DFT results

Crystal & Space group & Case & Functional & Remark & Result \\
\hline
interstitial Cl in amorphous In-Zn oxide (In:Zn = 1:3) & - & at a site where it rests at charge -1 as a chloride ion, with Cl bonded to Zn at 2.49 Å, In at 2.83 Å, Fermi level at the conduction band minimum, against ½Cl2 & HSE06 & a learned potential made the glass; not checked against measurements; one site in one model & formation energy of the defect in the -1 charge state -0.54 eV \\
InGaZnO$_4$ with an amorphous structure & - & Ga atom (neighbours O at 1.83, 1.85, 1.88 and 1.90 Å; nearest metal In at 3.02 Å; 4.47 Å from the defect) at an O vacancy (charge +1; the missing O was bonded to 2 In and 2 Ga; nearest metals In at 2.0 Å, Ga at 2.1 Å, Ga at 2.3 Å, In at 2.6 Å and Zn at 2.9 Å) & LAK on r2SCAN geometries & not checked against measurements; a learned potential made the glass; it may ionize in a larger cell; the isotropic part lacks core polarization; this form is never the stable one in HSE06 & ⁶⁹Ga isotropic HFC constant 156 MHz; smallest-magnitude principal component of the ⁶⁹Ga HFC tensor 150 MHz; ⁶⁹Ga hyperfine principal value (intermediate in magnitude) 150 MHz; principal value of A(⁶⁹Ga) with the largest magnitude 169 MHz \\
pristine Ru(0001) & - & C atom (bonded to H and 2 C; one of 2 alike) of intact adsorbed aniline, coverage 0.99 × 10¹⁴ cm⁻² & r2SCAN+rVV10 & - & r(C-H) 1.09 Å; shortest C–C bond 1.43 Å; maximum bond distance r$_{max}$(C–C) 1.45 Å; height h above the top non-H atom of the adsorbate-free slab 2.1 Å \\
diamond cubic Si & Fd$\bar{3}$m & Cr$_\text{Si}$, charge -1, spin 3/2, about C3v symmetry, nucleus: Si with 4 Si at 2.33 to 2.36 Å, 4.01 Å from the atom with the most spin, mean of 3 alike & PBEsol on HSE06 geometries & - & N↑ − N↓ in the atom's Voronoi cell 0.010 electrons \\
CaHfO$_3$ crystallized in a perovskite lattice & - & -2% biaxial strain in the (110) film plane, Pnma symmetry, pseudocubic axes a ≤ b, one domain, cell shape and volume fixed, 0 K & r2SCAN+rVV10 with PBEsol's Born charges and ε∞ & not checked against measurements & out-of-plane dielectric constant between fields of ±1 MV/cm 23.4; P$_{ind}$ normal to the film (E = 1 MV/cm) 1.99 μC/cm2; energy stored per unit volume at a through-thickness field of 1 MV/cm 0.99 J/cm³ \\
surface step SiI* + H* → HI* + Si* over Si-terminated WSi$_2$(112) (tetragonal phase) & - & - & rev-vdW-DF2 & not checked against measurements & reaction energy relative to isolated adsorbed species, without coadsorbate interactions 1.33 eV \\
free-standing (0001) film of 6 cation layers cut from layered hexagonal (P63/mmc) AlN & - & Miller indices referred to a 3.3 × 3.3 × 4.1 Å cell, clean surface & r2SCAN+rVV10 & not checked against measurements; the k-mesh can miss a band edge & ionization energy averaged over both surfaces 5.59 eV; E$_{vac}$ − E$_{CBM}$ averaged over both faces 1.59 eV; calculated bandgap (counting any surface states) 4.00 eV \\
4H-CSi & - & P$_\text{Si}$-C$_\text{i}$ complex, 4H polytype, charge +1, Cs symmetry, local vibrational mode: the 3rd highest of 4, an asymmetric Si-C-Si stretch & r2SCAN & the ground state's spin is unsure; may lie within the host's longitudinal optical band & KE(defect C)/KE(mode) 0.75; kinetic energy fraction of the mode localized on the larger contributor of the 2 Si neighbors at 1.79 Å from the defect C 0.10; squared amplitude of the normalised mass-weighted eigenvector on a Si atom 1.79 Å from the defect C, smaller of 2 such values 0.09; angle between the c axis and the displacement of the defect C atom 90 degrees \\